Simulation summary

Formula	System	Method	Result
gaseous YCl2(SMe)	-	PBE0-D3(BJ)	smallest Y-Cl interatomic distance, central atom to ligand 2.438 Å; longest yttrium-chlorine distance from centre to ligand 2.450 Å; coordination bond length Y-S, central atom to ligand 2.510 Å; IAO partial charge of the central Y atom 1.24 e; net Bader charge on the Y center 2.09 e
gaseous YCl3(SMe2)⁺	doublet, cation of: trichloro(dimethyl sulfide)yttrium	ωB97X-D3(BJ)	shortest Y–Cl bond length (central atom to ligand) 2.407 Å; center-to-ligand d_max(Y–Cl) 2.508 Å; Y–S distance 2.967 Å; smallest Cl–Y–Cl valence angle 108 °; largest angle subtended at Y by two Cl atoms 119 °; narrowest Cl–Y–S angle 60 °
gaseous YCl3(OH2)⁻	doublet, anion of: aquatrichloroyttrium	ωB97X-D3(BJ)	shortest Y–Cl bond length (central atom to ligand) 2.511 Å; center-to-ligand d_max(Y–Cl) 2.570 Å; Y–O distance 2.512 Å; smallest Cl–Y–Cl valence angle 105 °; largest angle subtended at Y by two Cl atoms 122 °; narrowest Cl–Y–O angle 74 °
gaseous YCl2(NEtMe)⁺	doublet, rearranged, cation of: dichloro(ethylmethylamido)yttrium	ωB97X-D3(BJ)	shortest yttrium–chlorine distance 2.391 Å; Y–N distance 2.337 Å